rev-vdW-DF2 run on CHNH(ads) → CH(ads) + NH(ads) on TiSi(210) (Si termination, cell axes b < c < a) (remark: this method missed its lab check) finished: activation barrier relative to the adsorbed reactant = 0.86 eV
r²SCAN run on Ge (space group Fd-3m), ordered alloy with Si on 1 of 2 Ge sites, neutral GeSi cell of symmetry F-43m, in shear on (111) along [11-2], other stresses relaxed finished: strain normal to the shear plane at 21% shear strain = 0.2 %, strain normal to the shear plane at 24.5% shear strain = 0.1 %, strain normal to the shear plane at 28% shear strain = 0.0 %, strain normal to the shear plane at 31.5% shear strain = -0.3 %, strain normal to the shear plane at 35% shear strain = -0.7 %, strain normal to the shear plane at 38.5% shear strain = -1.0 %